Calculated properties

We ran LAK on r2SCAN geometries on an O atom (neighbours Zn at 1.94 Å (which has 4 O), In at 2.04 Å (5 O), In at 2.20 Å (3 O); 3.68 Å from the defect) at an O vacancy holding one H (charge -1; as H on metal; the missing O was bonded to 2 In and 1 Ga; nearest metals Ga at 1.7 Å, In at 1.9 Å, Ga at 3.3 Å, Zn at 3.6 Å and In at 3.7 Å) in reduced-density amorphous InGaZnO4 (ρ = 4.75 g cm⁻³) (remark: such values missed their lab check; a learned potential made the glass; it may ionize in a larger cell; metals trap two of the electrons, and in HSE06 such forms are almost never as stable as charge +1; the sign means little, as η is near 1) and found that its quadrupole coupling C_Q of ¹⁷O is -5.22 MHz and its field-gradient asymmetry η is 0.99.